{"formula": "Al5InAs6", "sg": "Cm", "xc": "r2SCAN", "remark": "doubtful: it includes the strain energy of another functional's geometry", "ΔEf [eV atom⁻¹]": -0.59}
{"formula": "platinum gold germanide (PtAuGe₂)", "sg": "Pnnm", "xc": "LDA", "remark": "doubtful: it includes the strain energy of another functional's geometry", "ΔEf [eV atom⁻¹]": -0.20}
{"formula": "potassium mercury arsenide (K₂HgAs)", "sg": "P6₃/mmc", "xc": "LDA", "ΔEf [eV atom⁻¹]": -0.29}
{"formula": "indium gallium aluminum phosphide (In₂Ga₂AlP₅)", "sg": "C222", "xc": "PET-OMat-S+D3(BJ) (machine-learned potential)", "ΔEf [eV atom⁻¹]": -0.33}
{"formula": "ordered Sn₀.₃Si₀.₇", "sg": "R3m", "xc": "PET-MAD-S 1.6 (machine-learned potential)", "ΔEf [eV atom⁻¹]": 0.16}
{"formula": "indium silver oxide (InAgO)", "sg": "P4̄2m", "xc": "SevenNet-l3i5 (machine-learned potential)", "ΔEf [eV atom⁻¹]": -0.26}
{"formula": "Ir-Cu-Al compound IrCuAl₂", "sg": "P4/mmm", "xc": "MACE-MPA-0 (machine-learned potential)", "ΔEf [eV atom⁻¹]": -0.58}
{"formula": "barium europium tungsten oxide (BaEu₂WO₆)", "sg": "R3̄", "xc": "PBE+U", "ΔEf [eV atom⁻¹]": -2.91}